ordered ScAgAl₀.₇₅Ga₀.₂₅ [Imm2] was studied in r2SCAN+rVV10, where its ΔHf equals -0.42 eV per atom. Within GGA-PBEsol, Tl₃VSeS₃ [R3m] is found to have a ΔHf of -0.57 eV per atom. AgHg₂GaSe₂S₂ [Cm] was studied in GGA-PBEsol, where its ΔHf equals -0.28 eV per atom. Within GGA-PBEsol, PbTa₂O₆ [C2/m] is found to have a ΔHf of -2.53 eV per atom. ordered ZnSe₀.₄Te₀.₆ [R3m] was studied in r²SCAN, where its ΔHf equals -0.65 eV per atom. Within MACE-MPA-0 (machine-learned potential), KAl₂NbO₆ [C2/m] is found to have a ΔHf of -2.69 eV per atom. YAg₂Zn₂ [I4/mmm] was studied in HSE06, where its ΔHf equals -0.23 eV per atom. Within PET-MAD-S 1.6 (machine-learned potential), ordered PbS₀.₂Se₀.₄Te₀.₄ [R3m] is found to have a ΔHf of -0.61 eV per atom.